Calculated properties

Crystal & Symmetry & System & Functional & Result \\
\hline
tetragonal Hg2MgTe3 & I-4m2, no. 119 & -1.6% uniaxial strain along [110] & r2SCAN meta-GGA & elastic strain energy 0.625 meV/atom; uniaxial tensile stress (negative in compression) -0.350 GPa \\
monoclinic CaGeHLiO4 & P2_1, no. 4 & - & rSCAN & direction-averaged hole mass mh (harmonic mean) 1.797 m_0 \\